PET-OMat-S (machine-learned potential) gives the neutral magnesium vacancy (VMg) (next to 2 Ag, 5 La, 4 Mg and 1 Pt) in Mg4La2PtAg (Amm2, No. 38) (32-atom simulation cell, with respect to the elemental phases) a defect formation energy of 1.27 eV.
r2SCAN+SOC gives a neutral H interstitial in Sr8ZnBi5 (I-4) (28-atom cell, from the pure elements) (remark: doubtful: it includes the strain energy of another functional's geometry) a defect formation energy of -0.69 eV.
HSE06 predicts that the neutral antimony vacancy (VSb) in AuNiSb (F-43m, No. 216) (24-atom simulation cell, with respect to the elemental phases) (remark: doubtful: it includes the strain energy of another functional's geometry) has a defect formation energy of 2.63 eV.
PBEsol predicts that neutral antisite rhodium on the magnesium sublattice (RhMg) in Mg2RhGa (P6_3/mmc, No. 194) (32-atom simulation cell, with respect to the elemental phases) has a defect formation energy of -0.39 eV.
r2SCAN+D3(BJ)-ATM predicts that the neutral iridium vacancy (VIr) (6-fold site) in C14 MgIr2 (Ir-rich case, periodic cell with 36 atoms) has a defect formation energy of 2.57 eV.
BEEF-vdW predicts that the neutral indium vacancy (VIn) (next to 4 P) in ordered In0.8Ga0.2P0.8As0.2 (I-4m2, No. 119) (30-atom simulation cell, with respect to the elemental phases) (remark: doubtful: it includes the strain energy of another functional's geometry) has a defect formation energy of 3.89 eV.
PET-OMat-S (machine-learned potential) predicts that a neutral Mn vacancy (14-fold site) in TiMn12 (C2/m) (26-atom cell, Ti-rich) has a defect formation energy of 2.51 eV.
PET-OMAD-S (machine-learned potential) predicts that the neutral copper vacancy (VCu) in PtPd6Cu (P4/mmm, No. 123) (32-atom simulation cell, with respect to the elemental phases) has a defect formation energy of 1.57 eV.
PBEsol predicts that the neutral oxygen vacancy (VO) in CaRuO4 (I4_1, No. 80) (24-atom simulation cell, with respect to the elemental phases) has a defect formation energy of 2.32 eV.
HSE06 gives a neutral Cu-on-Mg antisite in MgSc4Ir2Cu (R-3m) (32-atom cell, from the pure elements) (remark: doubtful: it includes the strain energy of another functional's geometry) a defect formation energy of -0.51 eV.
LDA predicts that neutral antisite germanium on the tin sublattice (GeSn) in ordered Sn0.5Ge0.25Si0.25 (I-42d, No. 122) (32-atom simulation cell, with respect to the elemental phases) (remark: doubtful: it includes the strain energy of another functional's geometry) has a defect formation energy of 0.12 eV.
HSE06 predicts that the neutral tellurium vacancy (VTe) in AgCuIn2Se2Te2 (C2, No. 5) (32-atom simulation cell, with respect to the elemental phases) (remark: doubtful: it includes the strain energy of another functional's geometry) has a defect formation energy of 2.25 eV.
r2SCAN+D4 predicts that a neutral B vacancy in NaSr3Be3B3O9F4 (R3m) (46-atom cell, from the pure elements) (remark: doubtful: it includes the strain energy of another functional's geometry) has a defect formation energy of 11.09 eV.
PET-OMat-S (machine-learned potential) gives the neutral ruthenium vacancy (VRu) (site 3 of 5) in Ru5Rh (C2/m, No. 12) (Rh-rich case, periodic cell with 36 atoms) a defect formation energy of 2.54 eV.
PBEsol predicts that a neutral Al-on-Ti antisite (next to 8 Al, 1 Ta and 3 Ti) in Ti5TaAl6 (Cmmm) (36-atom cell, from the pure elements) has a defect formation energy of 0.26 eV.
PBEsol predicts that a neutral In-on-Rh antisite in YRhInGa4 (P4/mmm) (28-atom cell, from the pure elements) has a defect formation energy of 3.42 eV.